Computed values

r2SCAN-D4//ωB97X-D3(BJ) gives gaseous Cu(NMe2)2 (name: bis(dimethylamido)copper) (remark: not checked against measurements; the double hybrid and the other functionals disagree) a vertical ionization energy of 6.56 eV, a vertical electron affinity of 0.81 eV and an adiabatic electron affinity of 1.08 eV.
B2GP-PLYP-D3(BJ)//ωB97X-D3(BJ) predicts that gaseous SbClBr2 (name: dibromochloroantimony) (remark: not checked against measurements) has a vertical ionization energy of 10.06 eV, an adiabatic ionization energy of 9.91 eV, an adiabatic electron affinity of 1.98 eV and an anion vertical detachment energy of 3.59 eV.
r2SCAN-D4//ωB97X-D3(BJ) gives gaseous InH2F (name: fluorodihydridoindium) (remark: not checked against measurements) a vertical ionization energy of 10.93 eV, an adiabatic ionization energy (the cation is rearranged) of 8.19 eV, a vertical electron affinity of 0.44 eV, an adiabatic electron affinity of 0.97 eV and an anion vertical detachment energy of 1.81 eV.
B2GP-PLYP-D3(BJ)//ωB97X-D3(BJ) gives gaseous AlCl(NHtBu) (name: (tert-butylamido)chloroaluminium) (remark: not checked against measurements) a vertical ionization energy of 7.90 eV, an adiabatic ionization energy (the cation is rearranged) of 6.57 eV, a vertical electron affinity of 1.12 eV, an adiabatic electron affinity of 1.61 eV and an anion vertical detachment energy of 2.08 eV.
ωB97M-V//ωB97X-D3(BJ) predicts that gaseous TiCl3(OEt) (name: trichloro(ethoxo)titanium) (remark: not checked against measurements) has a vertical ionization energy of 11.16 eV, a vertical electron affinity of 1.65 eV, an adiabatic electron affinity of 2.41 eV and an anion vertical detachment energy of 3.00 eV.
CCSD(T)//ωB97X-D3(BJ) predicts that gaseous HfI (name: hafnium monoiodide) (remark: not checked against measurements; includes a large, rough spin-orbit shift) has a vertical ionization energy of 6.91 eV and an adiabatic ionization energy of 6.88 eV.
ωB97M-V//ωB97X-D3(BJ) gives gaseous CH2F (name: fluoromethyl radical) (remark: not checked against measurements) a vertical ionization energy of 9.42 eV and an anion vertical detachment energy of 1.05 eV.
r2SCAN-D4//ωB97X-D3(BJ) predicts that gaseous TaO(OH) (name: hydroxooxotantalum) (remark: not checked against measurements) has a vertical ionization energy of 7.58 eV, an adiabatic ionization energy of 7.46 eV, a vertical electron affinity of 0.95 eV, an adiabatic electron affinity of 1.14 eV and an anion vertical detachment energy of 1.38 eV.
PBE0-D3(BJ)//ωB97X-D3(BJ) gives gaseous FeCpH(CO) (name: carbonyl(cyclopentadienyl)hydridoiron) (remark: not checked against measurements) a vertical ionization energy of 7.73 eV, an adiabatic ionization energy (the cation is rearranged) of 6.87 eV, a vertical electron affinity of 0.76 eV, an adiabatic electron affinity of 1.00 eV and an anion vertical detachment energy of 1.09 eV.
r2SCAN-D4//ωB97X-D3(BJ) gives gaseous ZnMe2(NCMe) (name: (acetonitrile)dimethylzinc) (remark: not checked against measurements) a vertical ionization energy of 8.20 eV and an adiabatic ionization energy of 7.24 eV.
r2SCAN-D4//ωB97X-D3(BJ) predicts that gaseous Ir(PF3)3 (name: tris(trifluorophosphine)iridium) (remark: not checked against measurements) has a vertical ionization energy of 8.13 eV, an adiabatic ionization energy of 7.50 eV, a vertical electron affinity of 2.13 eV, an adiabatic electron affinity of 3.23 eV and an anion vertical detachment energy of 4.13 eV.
PBE0-D3(BJ)//ωB97X-D3(BJ) gives gaseous As(OH)3 (name: trihydroxyarsine) (remark: not checked against measurements) a vertical ionization energy of 10.54 eV, an adiabatic ionization energy of 9.65 eV, an adiabatic electron affinity (the anion is in loosely held pieces) of 0.41 eV and an anion vertical detachment energy (the anion is in loosely held pieces) of 1.61 eV.
r2SCAN-D4//ωB97X-D3(BJ) predicts that gaseous ZnF (name: zinc monofluoride) (remark: not checked against measurements) has a vertical ionization energy of 9.76 eV, an adiabatic ionization energy of 9.66 eV, a vertical electron affinity of 1.78 eV, an adiabatic electron affinity of 1.88 eV and an anion vertical detachment energy of 2.08 eV.
B2GP-PLYP-D3(BJ)//ωB97X-D3(BJ) gives gaseous Sn(NEtMe)3 (name: tris(ethylmethylamido)tin) (remark: not checked against measurements) a vertical ionization energy of 6.28 eV, a vertical electron affinity of 1.42 eV, an adiabatic electron affinity of 2.27 eV and an anion vertical detachment energy of 2.72 eV.
B2GP-PLYP-D3(BJ)//ωB97X-D3(BJ) gives gaseous SiMe2(tBu) (name: (tert-butyl)dimethylsilicon) (remark: not checked against measurements) a vertical ionization energy of 7.03 eV, an adiabatic ionization energy of 6.02 eV, a vertical electron affinity of 0.30 eV and an anion vertical detachment energy of 1.42 eV.
B2GP-PLYP-D3(BJ)//ωB97X-D3(BJ) gives gaseous MoCl2Br2 (name: dibromodichloromolybdenum) (remark: not checked against measurements) a vertical ionization energy of 8.37 eV, an adiabatic ionization energy of 8.33 eV, a vertical electron affinity of 1.93 eV, an adiabatic electron affinity of 2.68 eV and an anion vertical detachment energy of 3.33 eV.